First-principles data

At the BEEF-vdW, on RPBE's structures level, beta-MgPd₃(111) surface (Pm3̄m) shows a BEEF-vdW oxygen adsorption energy E_ads of 0.82 eV, an OOH adsorption energy (BEEF-vdW) of 3.12 eV and a difference in adsorption energies (O minus OOH) at the BEEF-vdW level of -2.30 eV.

According to BEEF-vdW, on RPBE's structures, AlB2-type TaB₂(0001) surface (P6/mmm) (slab: large) has a BEEF-vdW oxygen adsorption energy E_ads of -2.33 eV.

At the BEEF-vdW, on RPBE's structures level, Cu₄O₃(112) surface (I4₁/amd) (remark: relaxed again to a volume 9% larger than its try's) shows a BEEF-vdW oxygen adsorption energy E_ads of 1.75 eV, an OH adsorption energy (BEEF-vdW) of -0.06 eV and a difference in adsorption energies (O minus OH) at the BEEF-vdW level of 1.81 eV.

According to BEEF-vdW, on RPBE's structures, Hf₅CoSb₂(100) surface (I4/mcm) (slab: large) has a BEEF-vdW oxygen adsorption energy E_ads of -3.31 eV.

At the BEEF-vdW, on RPBE's structures level, ZrMoN(001) surface (P4/nmm) shows a BEEF-vdW oxygen adsorption energy E_ads of 0.31 eV.

At the BEEF-vdW, on RPBE's structures level, the (110) surface of Fe2Co3 (I4/mmm) shows a BEEF-vdW oxygen adsorption energy E_ads of -0.55 eV.

According to BEEF-vdW, on RPBE's structures, CaNiSi(100) surface (P2₁/c) has a BEEF-vdW oxygen adsorption energy E_ads of -2.11 eV, a BEEF-vdW carbon adsorption energy E_ads of 2.20 eV and a BEEF-vdW adsorption energy difference (C minus O) of 4.31 eV.

According to BEEF-vdW, on RPBE's structures, TiTaN(001) surface (P4/nmm) has a BEEF-vdW oxygen adsorption energy E_ads of -0.37 eV, an OH adsorption energy (BEEF-vdW) of -0.82 eV and a difference in adsorption energies (O minus OH) at the BEEF-vdW level of 0.45 eV.

According to BEEF-vdW, on RPBE's structures, the (121) surface of Ho3Ag4Sn4 (Immm) has a BEEF-vdW oxygen adsorption energy E_ads of -1.65 eV, an OOH adsorption energy (BEEF-vdW) of 1.80 eV and a difference in adsorption energies (O minus OOH) at the BEEF-vdW level of -3.45 eV.

According to BEEF-vdW, on RPBE's structures, TaNbN(001) surface (P4/nmm) (slab: large) has a BEEF-vdW oxygen adsorption energy E_ads of -0.39 eV.

According to BEEF-vdW, on RPBE's structures, CaAl₂Ge₂(101̄1) surface (P3̄m1) (slab: large) has a BEEF-vdW oxygen adsorption energy E_ads of -1.00 eV.

At the BEEF-vdW, on RPBE's structures level, the (10-10) surface of ScTaN2 (P63/mmc) shows a BEEF-vdW oxygen adsorption energy E_ads of -2.65 eV.

At the BEEF-vdW, on RPBE's structures level, Cu₂Zn(0001) surface (P3̄m1) shows a BEEF-vdW oxygen adsorption energy E_ads of 0.53 eV, an OOH adsorption energy (BEEF-vdW) of 3.20 eV and a difference in adsorption energies (O minus OOH) at the BEEF-vdW level of -2.68 eV.

At the BEEF-vdW, on RPBE's structures level, hexagonal MnNiGa(101̄2) surface shows a BEEF-vdW oxygen adsorption energy E_ads of -0.38 eV, a BEEF-vdW nitrogen adsorption energy E_ads of -0.36 eV and a BEEF-vdW adsorption energy difference (N minus O) of 0.01 eV.

At the BEEF-vdW, on RPBE's structures level, Sc₃Co₂Si₃(010) surface (Cmcm) shows a BEEF-vdW oxygen adsorption energy E_ads of -1.98 eV, a BEEF-vdW nitrogen adsorption energy E_ads of -0.99 eV and a BEEF-vdW adsorption energy difference (N minus O) of 0.99 eV.

At the BEEF-vdW, on RPBE's structures level, Sc₂Co₂₁B₆(111) surface (Fm3̄m) shows a BEEF-vdW oxygen adsorption energy E_ads of -0.75 eV.